Computed values

compound	symmetry	method	remark	result
Al2SiTe	Pna21	HSE	-	calculated energy gap 1.6 eV
Hg2NiO6Te	R-3, no. 148	Boltzmann equation in r2SCAN+U	without scattering by spins	ratio of κph along the most conductive direction to that along the least conductive (300 K, Boltzmann equation, r²SCAN+U) 1.09; r2SCAN+U BTE phonon thermal conductivity κph in the direction of poorest heat conduction at 300 K 2.94 W/m·K; average κ_lat (r2SCAN+U, 300 K) 3.13 W/m·K
Ge2MgNd2	P4/mbm, no. 127	linear response in r2SCAN	-	λ 0.27
Au2YZn9	I41/amd, no. 141	r²SCAN	-	ρ 9.27 g/cm³; energy above the convex hull of competing phases -2 meV atom⁻¹; cohesive energy per atom 2.33 eV/atom; DOS at the Fermi level 0.23 per eV per atom